DFT results

Calculations on C on O's site next to a vacancy of O in α-quartz GeO2 (P3121) (in the lowest form on its migration path) with DFT-HSE06 (remark: a rival form or path lies close; not checked against measurements) yield a relaxation volume ΔV$_{rel}$ of the 0 charge state of -1.9 Å3.

Calculations on Nb on Ga's site in zinc-blende GaP (F-43m) (in its lowest form at each charge) with DFT-HSE06 (remark: the spin is unsure; not checked against measurements) yield a relaxation volume (charge state -1, electron reservoir at the VBM) of 6.2 Å3, an Ω$_{rel}$ for q = -1 with E$_{F}$ at the conduction-band minimum of 9.5 Å3, a (dE_f/dε_∥)_min over orientations, (001) biaxial strain, tension positive, q = -1, E$_{F}$ = E$_{VBM}$ of -53 meV/%, a largest (most positive) strain derivative of the formation energy among defect orientations, (001) biaxial tension, charge state -1, Fermi level at the valence band maximum of -11 meV/%, a dE_f/dε for uniaxial stress ∥ [110] (ε > 0 in tension, q = -1, E$_{F}$ = E$_{VBM}$, min. over orientations) of -26 meV/% and a formation energy change per unit tensile strain under [110] uniaxial stress, highest value over orientations, q = -1, E$_{F}$ at the valence band maximum of -5 meV/%.

With DFT-r2SCAN, we obtain for F$_{i}$ diffusion in TiB$_{2}$ (titanium diboride) (P6/mmm) (highest saddle point for diffusion in the (001) plane, F coordinated by 2 B and 2 Ti) (remark: rough, from a coarse k-mesh) a relaxation volume ΔV$_{rel}$ of 12.8 Å3.

With DD-r2SCAN, we obtain for the Rh$_{i}$ defect in monoclinic hafnia (P2$_{1}$/c) (minimum-energy configuration at every charge state) (remark: not checked against measurements) a relaxation volume (charge state +2, electron reservoir at the VBM) of 8.5 Å3 and an Ω$_{rel}$ for q = +2 with E$_{F}$ at the conduction-band minimum of 11.0 Å3.

With DFT-r2SCAN, we obtain for the S$_{O}$–N$_{O}$ complex in wurtzite zinc oxide (minimum-energy configuration at every charge state) (remark: not checked against measurements) a relaxation volume (charge state -1, electron reservoir at the VBM) of 11.9 Å3, an Ω$_{rel}$ for q = -1 with E$_{F}$ at the conduction-band minimum of 10.3 Å3, a formation energy shift per percent of tensile biaxial (001) strain, q = -1, at E$_{F}$ = E$_{V}$ of -100 meV/%, a dE_f/dε for uniaxial stress ∥ [100] (ε > 0 in tension, q = -1, E$_{F}$ = E$_{VBM}$, min. over orientations) of -34 meV/% and a formation energy change per unit tensile strain under [100] uniaxial stress, highest value over orientations, q = -1, E$_{F}$ at the valence band maximum of -22 meV/%.

Calculations on the V$_{O}$–W$_{Hf}$ complex in ordered Hf$_{0.5}$Zr$_{0.5}$O$_{2}$ (Pc) (alloy with ordered site occupancies, energetically preferred defect structure taken separately for each charge) with DFT-r2SCAN (remark: not checked against measurements) yield a relaxation volume (charge state +4, electron reservoir at the VBM) of 0.9 Å3, an Ω$_{rel}$ for q = +4 with E$_{F}$ at the conduction-band minimum of 9.2 Å3, a formation energy shift per percent of tensile biaxial (001) strain, q = +4, at E$_{F}$ = E$_{V}$ of -117 meV/% and a strain derivative of the defect formation energy under uniaxial tension along [100], charge state +4, Fermi level at the VBM of -113 meV/%.

With DFT-r2SCAN, we obtain for the Au$_{i}$ defect in CuAu-I ordered In$_{0.5}$Ga$_{0.5}$As (P$\bar{4}$m2) (ordered alloy, lowest-energy configuration along the migration path) (remark: a rival form or path lies close; not checked against measurements) a relaxation volume (charge state +1, electron reservoir at the VBM) of 32.6 Å3 and an Ω$_{rel}$ for q = +1 with E$_{F}$ at the conduction-band minimum of 48.0 Å3.

With DD-r2SCAN, we obtain for Ca on Al's site next to Ca on Al's site in wurtzite AlN (P63mc) (in its lowest form at each charge) (remark: the spin is unsure; not checked against measurements) a relaxation volume (charge state +1, electron reservoir at the VBM) of 24.1 Å3, an Ω$_{rel}$ for q = +1 with E$_{F}$ at the conduction-band minimum of 31.2 Å3, a formation energy shift per percent of tensile biaxial (001) strain, q = +1, at E$_{F}$ = E$_{V}$ of -509 meV/%, a dE_f/dε for uniaxial stress ∥ [100] (ε > 0 in tension, q = +1, E$_{F}$ = E$_{VBM}$, min. over orientations) of -192 meV/% and a formation energy change per unit tensile strain under [100] uniaxial stress, highest value over orientations, q = +1, E$_{F}$ at the valence band maximum of -164 meV/%.

Calculations on the Hf$_{La}$–Al$_{La}$ complex in hexagonal lanthana (P$\bar{3}$m1) (minimum-energy configuration at every charge state) with DFT-HSE06 (remark: not checked against measurements) yield a relaxation volume (charge state -1, electron reservoir at the VBM) of -4.8 Å3, an Ω$_{rel}$ for q = -1 with E$_{F}$ at the conduction-band minimum of -5.6 Å3, a formation energy shift per percent of tensile biaxial (001) strain, q = -1, at E$_{F}$ = E$_{V}$ of 190 meV/%, a dE_f/dε for uniaxial stress ∥ [100] (ε > 0 in tension, q = -1, E$_{F}$ = E$_{VBM}$, min. over orientations) of -37 meV/% and a formation energy change per unit tensile strain under [100] uniaxial stress, highest value over orientations, q = -1, E$_{F}$ at the valence band maximum of 67 meV/%.

Calculations on the W$_{Ga}$ defect in zinc-blende gallium arsenide (F$\bar{4}$3m) (minimum-energy configuration at every charge state) with DD-r2SCAN yield a relaxation volume (charge state -1, electron reservoir at the VBM) of 3.1 Å3, an Ω$_{rel}$ for q = -1 with E$_{F}$ at the conduction-band minimum of -15.2 Å3, a formation energy shift per percent of tensile biaxial (001) strain, q = -1, at E$_{F}$ = E$_{V}$ of -16 meV/% and a strain derivative of the defect formation energy under uniaxial tension along [110], charge state -1, Fermi level at the VBM of -8 meV/%.

Calculations on the V$_{P}$–N$_{P}$ complex in zinc-blende indium phosphide (minimum-energy configuration at every charge state) with DFT-HSE06 (remark: an unsure charge correction) yield a relaxation volume (charge state +3, electron reservoir at the VBM) of 3.3 Å3 and an Ω$_{rel}$ for q = +3 with E$_{F}$ at the conduction-band minimum of 45.9 Å3.

With DD-r2SCAN, we obtain for Al on Si's site next to vanadium (V, which isn't a vacancy) on Si's site in 4H-SiC (P63mc) (in its lowest form at each charge) (remark: not checked against measurements) a relaxation volume (charge state -1, electron reservoir at the VBM) of 7.6 Å3, an Ω$_{rel}$ for q = -1 with E$_{F}$ at the conduction-band minimum of 7.1 Å3, a formation energy shift per percent of tensile biaxial (001) strain, q = -1, at E$_{F}$ = E$_{V}$ of -207 meV/%, a dE_f/dε for uniaxial stress ∥ [100] (ε > 0 in tension, q = -1, E$_{F}$ = E$_{VBM}$, min. over orientations) of -87 meV/% and a formation energy change per unit tensile strain under [100] uniaxial stress, highest value over orientations, q = -1, E$_{F}$ at the valence band maximum of -72 meV/%.

With DFT-HSE06, we obtain for the Si$_{C}$–Mg$_{C}$ complex in diamond (carbon) (minimum-energy configuration at every charge state) a relaxation volume ΔV$_{rel}$ of the 0 charge state of 15.0 Å3, a strain derivative of the formation energy in charge state 0 under tensile biaxial strain in the (001) plane of -775 meV/%, a minimum ∂E$_{form}$/∂ε over orientations, uniaxial tension along [110] with lateral relaxation, charge state 0 of -552 meV/% and a strain derivative of the defect formation energy for uniaxial stress along [110] (tensile strain positive), charge state 0, maximum over defect orientations of -215 meV/%.

Calculations on the Sr$_{Zr}$–N$_{O}$ complex in monoclinic zirconium dioxide (P2$_{1}$/c) (minimum-energy configuration at every charge state) with DFT-HSE06 (remark: not checked against measurements) yield a relaxation volume (charge state +3, electron reservoir at the VBM) of 14.2 Å3, an Ω$_{rel}$ for q = +3 with E$_{F}$ at the conduction-band minimum of 12.5 Å3, a formation energy shift per percent of tensile biaxial (001) strain, q = +3, at E$_{F}$ = E$_{V}$ of -196 meV/% and a strain derivative of the defect formation energy under uniaxial tension along [100], charge state +3, Fermi level at the VBM of -41 meV/%.

Calculations on the Ge$_{Ga}$–Fe$_{Ga}$ complex in wurtzite gallium nitride (minimum-energy configuration at every charge state) with DFT-r2SCAN (remark: not checked against measurements) yield a relaxation volume (charge state +1, electron reservoir at the VBM) of 0.4 Å3, an Ω$_{rel}$ for q = +1 with E$_{F}$ at the conduction-band minimum of 6.1 Å3, a formation energy shift per percent of tensile biaxial (001) strain, q = +1, at E$_{F}$ = E$_{V}$ of -37 meV/%, a dE_f/dε for uniaxial stress ∥ [100] (ε > 0 in tension, q = +1, E$_{F}$ = E$_{VBM}$, min. over orientations) of -13 meV/% and a formation energy change per unit tensile strain under [100] uniaxial stress, highest value over orientations, q = +1, E$_{F}$ at the valence band maximum of -11 meV/%.

Calculations on the N$_{O}$–Al$_{Y}$ complex in C-type yttria (minimum-energy configuration at every charge state) with DD-r2SCAN (remark: not checked against measurements) yield a relaxation volume (charge state +2, electron reservoir at the VBM) of -4.2 Å3 and an Ω$_{rel}$ for q = +2 with E$_{F}$ at the conduction-band minimum of 5.1 Å3.